| Crystal | Space group | Theory | Result |
|---|---|---|---|
| Li3Cr2UTe6 | C2/m | r2SCAN+rVV10 | NN Cr–Te separation 2.81 angstrom; NN Li–Te separation 2.81 angstrom; NN U–Te separation 3.06 angstrom |
| tetragonal Yb2CdGe2 | P4/mbm | DFT (r2SCAN) | first-neighbor distance r(Ge–Ge) 2.50 angstrom; NN Cd–Ge separation 2.89 angstrom; NN Yb–Ge separation 2.98 angstrom |
| orthorhombic CsYBeTe3 | Cmcm | r2SCAN+rVV10 | NN Be–Te separation 2.47 angstrom; NN Y–Te separation 3.02 angstrom; NN Cs–Te separation 3.80 angstrom |
| cubic Y6ScS8 | Fm-3m | DFT (r2SCAN) | NN Sc–S separation 2.66 angstrom; NN Y–S separation 2.74 angstrom |
| orthorhombic Sr11P10 | Immm | r2SCAN+rVV10 | first-neighbor distance r(P–P) 2.16 angstrom; NN Sr–P separation 2.86 angstrom |
| tetragonal Sr2FeSnO6 | P4/mmm | r2SCAN+U | NN Fe–O separation 1.87 angstrom; NN Sn–O separation 1.99 angstrom; NN Sr–O separation 2.71 angstrom |
| YZrS3 | Pnma | DFT (r2SCAN) | NN Zr–S separation 2.62 angstrom; NN Y–S separation 2.75 angstrom |
| MnAu2Zn6 | C2/m | DFT (r2SCAN) | first-neighbor distance r(Zn–Zn) 2.66 angstrom; NN Au–Zn separation 2.68 angstrom; NN Mn–Au separation 2.73 angstrom |
| orthorhombic RbTlSbF5 | Cmcm | DFT (r2SCAN) | NN Sb–F separation 1.96 angstrom; NN Rb–F separation 2.77 angstrom; NN Tl–F separation 2.87 angstrom |
| cubic BaZn3Sn4O12 | Im-3 | DFT (r2SCAN) | NN Zn–O separation 2.04 angstrom; NN Sn–O separation 2.07 angstrom; NN Ba–O separation 2.80 angstrom |
| monoclinic TlAgTiTe3 | P2_1/m | r2SCAN+rVV10 | NN Ti–Te separation 2.72 angstrom; NN Ag–Te separation 2.73 angstrom; NN Tl–Te separation 3.39 angstrom |
| LiBH3 | C2/m | DFT (r2SCAN) | NN B–H separation 1.23 angstrom; NN Li–H separation 2.00 angstrom |
| orthorhombic SrIn | Cmcm | DFT (r2SCAN) | first-neighbor distance r(In–In) 3.08 angstrom; NN Sr–In separation 3.47 angstrom |
| triclinic Y6RuBr10 | P-1 | r2SCAN+rVV10 | NN Y–Ru separation 2.61 angstrom; NN Y–Br separation 2.79 angstrom |
| hexagonal Rb3EuSi2O7 | P6_3/mmc | DFT (r2SCAN) | NN Si–O separation 1.63 angstrom; NN Eu–O separation 2.33 angstrom; NN Rb–O separation 2.88 angstrom |
| V7Mo2 | C2/m | DFT (r2SCAN) | NN V–Mo separation 2.57 angstrom; first-neighbor distance r(V–V) 2.59 angstrom |
| orthorhombic FeInZrSe3 | Cmcm | DFT (r2SCAN) | NN Fe–Se separation 2.42 angstrom; NN Zr–Se separation 2.74 angstrom; NN In–Se separation 3.25 angstrom |
| monoclinic VICl | C2/m | r2SCAN+U+rVV10 | NN V–Cl separation 2.51 angstrom; NN V–I separation 2.83 angstrom |
| Y4Ga3Sn | Pmm2 | DFT (r2SCAN) | first-neighbor distance r(Ga–Ga) 2.62 angstrom; NN Ga–Sn separation 2.74 angstrom; NN Y–Ga separation 3.03 angstrom |
| tetragonal CaBeF4 (calcium tetrafluoroberyllate) | I4_1/amd | DFT (r2SCAN) | NN Be–F separation 1.56 angstrom; NN Ca–F separation 2.30 angstrom |
| monoclinic RbLi2(OH)3 | P2_1/m | DFT (r2SCAN) | NN O–H separation 0.96 angstrom; NN Li–O separation 1.91 angstrom; NN Rb–O separation 2.88 angstrom |
| CaMnP4O12 | C2/c | r2SCAN+U | NN P–O separation 1.47 angstrom; NN Mn–O separation 2.12 angstrom; NN Ca–O separation 2.24 angstrom |
| orthorhombic Mg2Pt4B | Cmmm | DFT (r2SCAN) | NN Pt–B separation 2.08 angstrom; NN Mg–Pt separation 2.81 angstrom |
| TlAg2InBr6 | R3 | r2SCAN+rVV10 | NN In–Br separation 2.70 angstrom; NN Ag–Br separation 2.82 angstrom; NN Tl–Br separation 3.16 angstrom |